First-principles data

Within LAK, niobium osmium telluride (NbOsTe4) [No. 31] (r2SCAN structure, axes a < b < c) (remark: without dispersion, so weakly bound layers or chains may lie too far apart) is found to have a product of bulk resistivity and electron mean free path for current along a, with constant mean free path of 28.1 ×10⁻¹⁶ Ω m², a b-axis ρ₀λ figure of merit in the constant-mean-free-path approximation of 97.6 ×10⁻¹⁶ Ω m², a resistivity–mean free path product for transport along c, constant-λ approximation of 188 ×10⁻¹⁶ Ω m² and a resistivity-mean free path product ρλ in the constant-λ approximation (from the orientationally averaged conductivity) of 58.6 ×10⁻¹⁶ Ω m².
the reaction AlH* → Al* + H* on Al/Co-terminated CoAl(110) was studied in rev-vdW-DF2 (remark: this method missed its lab check), where its activation energy (Ea) relative to the adsorbed reactant state equals 0.16 eV.
Within rev-vdW-DF2//r²SCAN+rVV10, the reaction O-Zr(NMe2)3* + H → O-Zr(NMe2)2* + HNMe2 (ligand's removal by a hydrogen atom; following O-H* + Zr(NMe2)4 → O-Zr(NMe2)3* + HNMe2; the grafted Zr is bonded to one O and one OH of the surface) on α-cristobalite SiO2(101) surface with a single-silanol density of 4.9 nm⁻² (1.63 nm² cell) (remark: not checked against measurements; a lower path may exist) is found to have a TS energy vs. separated reactants of -0.53 eV.
Within r²SCAN+rVV10, the reaction O-H* + Hf(MeCp)2Me(OMe) → O-Hf(MeCp)2(OMe)* + CH4 (Hf(MeCp)2Me(OMe) = methoxo(methyl)bis(methylcyclopentadienyl)hafnium) on amorphous Al2O3 with 7.2 OH per nm² (2.22 nm² cell) (remark: not checked against measurements; one patch of a glass that a learned potential made; the slab has a lower form) is found to have a reaction energy to the adsorbed products, relative to the separated reactants of -2.69 eV, a ΔEr for non-interacting reactants going to non-interacting products of -2.42 eV and a by-product desorption energy of 0.27 eV.
Substitutional nitrogen on the oxygen site neighboring substitutional carbon on the oxygen site in baddeleyite-type hafnium dioxide (charge +1, on the O site with 3 Hf at 2.04 to 2.14 Å) was studied in r²SCAN (remark: such values missed their lab check), where its initial-state O 1s BE shift vs. pristine bulk (one atom, 3.3 Å from defect center) equals 0.56 eV, its initial-state O 1s BE shift vs. pristine bulk (one atom, 3.5 Å from defect center) equals 0.21 eV, its initial-state O 1s BE shift vs. pristine bulk (one atom, 3.6 Å from defect center) equals 0.30 eV, its initial-state O 1s BE shift vs. pristine bulk (one atom, 3.9 Å from defect center) equals 0.38 eV and its initial-state O 1s BE shift vs. pristine bulk (one atom, 4.3 Å from defect center) equals 0.39 eV.
Hydrogen at an interstitial site neighboring substitutional phosphorus on the silicon site in beta-silicon nitride (net spin 0 μB at charge +2 and 1 μB at charge +1, in a metastable form at charge +2) was studied in DD-r²SCAN (remark: it has rearranged away from the named sites; one charge is never the lowest (negative U); the pair isn't bound at some charges), where its configuration coordinate displacement ΔQ for the +2/+1 transition equals 1.89 amu^½ Å and its ΔR_max between charge states +2 and +1 equals 1.17 angstrom.
Within r²SCAN, zinc blende AlN with Hf on 4.17% of the cation sites and C on 4.17% of the anion sites (stress-free, one quasi-random Al46Hf2C2N46 cell) (remark: not checked against measurements) is found to have a relative energy (wurtzite phase = 0) of 58.4 meV per formula unit.
Within r²SCAN+rVV10, SiMe3(NHSiMe3) adsorbed on bare Si(100), with buckled dimers (p(2×2)) (coverage 0.85 per nm², intact) (remark: at best metastable, as a reacted form is lower in r2SCAN+rVV10) is found to have a Bader charge on the adsorbate (net, positive for electron loss) of -0.07 e and a vacuum energy level shift on adsorption of -1.43 eV.
Within r²SCAN, an O atom (bonded to 1 Ga and 2 Zn; 2.90 Å from the defect) at interstitial H (charge -1; as H on metal; nearest metals In at 2.0 Å, In at 2.1 Å, In at 2.3 Å, Zn at 2.8 Å and Ga at 3.4 Å) in amorphous multicomponent oxide with In, Ga and Zn cations in a mole ratio of 5:1:3 (remark: not checked against measurements; a learned potential made the glass; usually not the lowest form at this charge; without the cell's charged background, about 0.2 eV higher per unit of positive charge; with the core hole its sign may differ) is found to have an O 1s BE shift (initial state only) vs. mean O BE of the defect-free film of -0.20 eV and a defect-induced initial-state shift in the O 1s binding energy of the same atom of 0.02 eV.
Within PBE0-D3(BJ)//ωB97X-D3(BJ), gaseous TaFCl (name: chlorofluorotantalum) (remark: the doublet is spin-contaminated, so the true gap may differ much; a ground state's spin is unsure) is found to have an Eel(doublet) − Eel(quartet) of 0.26 eV.
Within HSE06 (partly with r²SCAN force constants) + T-matrix and Boltzmann transport, substitutional iron on the magnesium site in magnesia (charge +1, 5 unpaired electrons, no free-carrier scattering) (remark: the same calculation in r2SCAN missed its lab check on dopants that give free carriers; the defect's scattering is probably a little low; leaves out scattering by the defect's spin or reorientation) is found to have a 300 K lattice thermal conductivity at a defect density of 1E17 cm-3 of 54.9 W/m-K, a κL at 300 K with 1 × 10¹⁸ defects/cm³ of 54.7 W/m-K, a kL (300 K, defect conc. 1e19 cm⁻³) of 53.7 W/m-K, a phononic thermal conductivity at 300 K with 1 × 10²⁰ defects per cubic centimeter of 46.8 W/m-K and a phononic thermal conductivity at 300 K with 1 × 10²¹ defects per cubic centimetre of 28.5 W/m-K.
gaseous HfBr(NMe2)2 (name: bromobis(dimethylamido)hafnium) was studied in PBE0-D3(BJ)//ωB97X-D3(BJ) (remark: not checked against measurements), where its ionisation energy (vertical) equals 6.14 eV, its adiabatic ionization potential equals 5.95 eV, its vertical EA equals 0.31 eV, its adiabatic electron affinity Eea equals 0.39 eV and its anion VDE equals 0.55 eV.
polar orthorhombic (Pca21) Hf0.5Zr0.5O2 with Al on 6.25% of the cation sites and compensating vacancies on 1.56% of the O sites (clamped to the polar phase's (111) plane at -1% biaxial strain, in its own lowest orientation, one quasi-random Hf15Zr15Al2O63 cell) was studied in HSE06 on r²SCAN+rVV10 geometries (remark: not checked against measurements), where its highest occupied energy level vs. that of the ferroelectric Pca2_1 film, aligned on the anions equals 0.00 eV and its ΔE_CBM vs polar Pca21 film (anion alignment) equals 0.00 eV.
Within RPBE//r²SCAN+rVV10, the etch step *Al + *NH2 + HF(g) + HF(g) → *Al-F + HF(g) + NH3(g) (HF turning NH2 into NH3, with a second HF as the proton's relay) on AlN(0001), with NH2 on three in four of the top Al atoms and NH3 on the rest (1.00 nm² cell) (remark: not checked against measurements; the polar slab has an unscreened field) is found to have a coadsorption energy E_coads of both reactant molecules (negative = bound) of -0.13 eV, a ΣE(isolated products) − ΣE(isolated reactants) of -1.94 eV and an energy of the adsorbed products relative to the separated reactants of 0.68 eV.
the reaction TiBr4(g) + 7/6 Al(CH3)3(g) → TiAl(s) + 1/6 AlBr3(g) + 7/2 CH3Br(g) was studied in optB88-vdW//rev-vdW-DF2 (remark: this method missed its lab check, putting depositions too far uphill), where its ΔE_elec of reaction equals 4.21 eV, its ΔG at 200 °C with each gas at 1 bar equals 3.65 eV, its ΔG at 300 °C with each gas at 1 bar equals 3.53 eV and its ΔG at 400 °C with each gas at 1 bar equals 3.41 eV.
Within rev-vdW-DF2//r²SCAN+rVV10, the reaction Cl* + H* → HCl(g) (recombinative desorption) at neighbouring atoms of two dimers in one row (Si-Cl and Ge-H) on otherwise clean pseudomorphic Si0.5Ge0.5(001)-2×1 on Si (−2.0% in-plane strain) (2.36 nm² cell) (remark: not checked against measurements; one random arrangement of the alloy) is found to have a reaction energy including product desorption of 1.85 eV, a pre-desorption reaction energy (to adsorbed products) of 1.48 eV and a product desorption energy of 0.37 eV.
An O atom (neighbours Ga at 1.83 Å (which has 4 O), Ga at 1.95 Å (5 O), In at 2.21 Å (6 O); 3.92 Å from the defect) at an O vacancy (charge 0; the missing O was bonded to 2 In, 1 Ga and 1 Zn; nearest metals Zn at 1.5 Å, In at 1.9 Å, Ga at 2.5 Å, In at 2.6 Å and Zn at 3.1 Å) in amorphous In-Ga-Zn oxide (In:Ga:Zn = 2:1:2) was studied in r²SCAN with a full core hole (remark: such values missed their lab check; a learned potential made the glass), where its O K-edge NEXAFS onset shift referenced to the same atom without the defect equals -0.23 eV and its O K-edge XAS spectral centroid relative to that of the same atom in the absence of the defect equals 0.06 eV.
PtCl2(CO) + HI → PtHCl2I(CO) (gas phase, oxidative addition) was studied in ωB97X-D3(BJ), where its entropy change from separated reactants to the transition state on the singlet potential energy surface at 298 K and 1 bar equals -145.8 J/(mol K) and its zero-point energy correction to the activation enthalpy from separated reactants (singlet pathway) equals 2.8 kJ mol⁻¹.
an unsupported (001) thin film of brookite-phase TiO2 with 6 cation layers (indexed on a 9.2 × 5.4 × 5.1 Å cell, at -2% biaxial strain, bare) was studied in r²SCAN+rVV10 (remark: not checked against measurements), where its effective coordination number in cation layer 1 from the surface, averaged over both faces equals 4.4, its effective coordination number in cation layer 2 from the surface, averaged over both faces equals 5.8 and its effective coordination number in cation layer 3 from the surface, averaged over both faces equals 5.8.
Within r²SCAN (VASP), substitutional B on the Ga site at the (111) intrinsic stacking fault in gallium(III) arsenide [No. 216] (charge 0) (remark: not checked against measurements; no larger than its uncertainty) is found to have a change in the fault energy per 1% of sites (of the Ga sites, estimated for a dilute random solution) of 0.1 mJ/m².
Within GGA-PBEsol, intermetallic AgAuZn2 [No. 225] is found to have a lattice constant a of 6.241 angstrom. When it is measured, a = 6.296 Å (L2_1 Cu2MnAl type, slow cooled to room temperature).
Within r²SCAN, a Ga atom (bonded to 4 O; 3.84 Å from the defect) at an O vacancy holding one H (charge +1; as H on metal; the missing O was bonded to 2 In and 1 Ga; nearest metals In at 2.1 Å, In at 2.2 Å, Ga at 2.9 Å, Zn at 3.8 Å and Zn at 4.1 Å) in reduced-density amorphous InGaZnO4 (ρ = 5.53 g cm⁻³) (remark: not checked against measurements; a learned potential made the glass; without the cell's charged background, about 0.2 eV higher per unit of positive charge; with the core hole its sign may differ) is found to have a Ga 1s BE shift (initial state only) vs. mean Ga BE of the defect-free film of 0.26 eV and a defect-induced initial-state shift in the Ga 1s binding energy of the same atom of -0.01 eV.
Within r²SCAN ΔSCF on r²SCAN+rVV10 geometries, a surface Ni atom (bonded to 4 Si, and to Cl of the adsorbate; 0.2 Å above the adsorbate-free surface's top heavy atom; one of 2 alike) beside reacted WOCl4 (split into Cl3OW (on Ni and Si) and Cl (on Si)) on clean NiSi(010) (Pnma setting, b the shortest axis) (coverage 0.89 per nm²) (remark: its lab check passed, but had no case like this; the thin slab distorts; the surface is metastable, as it has a lower form; its calibration, in a metal, may not carry over; other products may be lower) is found to have a binding energy of the Ni 2p3/2 photoemission line (zero at the Fermi level, calibrated using one measured line) of 852.81 eV.
Within B2GP-PLYP-D3(BJ)//ωB97X-D3(BJ), the gas-phase EI fragmentation pathway SO2(OH) + e⁻ → [SO2]⁺ + OH + 2e⁻ (remark: not checked against measurements) is found to have a 0 K thermochemical threshold energy of 13.32 eV.
Within r²SCAN with HSE06 band edges, nickel at an interstitial site in scandium aluminum nitride (ScAl7N8) [No. 8] (an ordered alloy, in the growth that favours it most, with chemical potentials relative to the elements of 0 eV for Ni) (remark: a lower state may be missing; an unsure finite-size correction; not checked against measurements) is found to have a formation energy E_f of the defect with charge +3 for a Fermi level at the top of the valence band of -1.01 eV.
Within r²SCAN+rVV10, a free-standing (110) slab of monoclinic (P21/c) Hf0.5Zr0.5O2 with 8 cation layers (Hf and Zr in alternate planes, at +1.5% biaxial strain, bare) (remark: the same calculation in HSE06 missed its lab check; the k-mesh can miss a band edge) is found to have an ionisation potential from the bulk valence band maximum at the higher-vacuum-level face of 6.11 eV and an ionization energy (IE) from the bulk VBM to the lower of the two faces' vacuum levels of 6.08 eV.
Within transition-state theory on rev-vdW-DF2 with r²SCAN+rVV10's prefactor, a H monomer on bare GaN(10-10) (remark: the same calculation in r2SCAN+rVV10 missed its lab check on barriers) is found to have an adatom hop rate per path along the easy diffusion direction at 25 °C of 1.2e-19 s⁻¹, an adatom hop rate per path along the easy diffusion direction at 100 °C of 3.6e-13 s⁻¹, an adatom hop rate per path along the easy diffusion direction at 250 °C of 9.6e-06 s⁻¹ and an adatom hop rate per path along the easy diffusion direction at 400 °C of 0.13 s⁻¹.
the gas-phase dissociative ionization e⁻ + TiOCl → TiO + Cl⁺ + 2 e⁻ was studied in CCSD(T)//ωB97X-D3(BJ) (remark: not checked against measurements; some of this molecule's thresholds have a large triples correction), where its 0 K thermochemical threshold energy equals 17.53 eV.
Within BEEF-vdW on rescaled rev-vdW-DF2 geometries, a substitutional hafnium impurity on a host site 2.2 Å below the stepped (211) face of iridium (remark: the same calculation in rev-vdW-DF2 missed its lab check on pure metals) is found to have an energy to replace one iridium atom with hafnium using the elemental solids as reservoirs of -2.81 eV and a segregation energy ΔE_seg referenced to a like site 4.6 Å beneath the surface (negative values favour this site) of -0.58 eV.
Within ωB97M-V//ωB97X-D3(BJ), the gas-phase dissociative electron attachment e⁻ + Ta(NEt)Cl3 → Ta(NEt)Cl2 + Cl⁻ (remark: not checked against measurements) is found to have a 0 K thermochemical threshold energy of 1.29 eV.
Within LAK + Boltzmann transport with a constant mean free path, Zr5CSb3 [No. 193] (r2SCAN structure) (remark: the same calculation in r2SCAN missed its lab check) is found to have an apparent carrier concentration from the magnitude of the mean Hall coefficient at 295 K of 0.752 ×10²² cm⁻³ and a ratio of Hall mobility to mean free path (in nm) at 295 K of 3.11 cm²/(V s).
Within PBE0-D3(BJ)//ωB97X-D3(BJ), the abstraction reaction SiH(CH3)3 + OH → SiH(CH2)(CH3)2 + H2O in the gas phase is found to have an enthalpy of reaction at 298 K of -67.0 kJ mol⁻¹.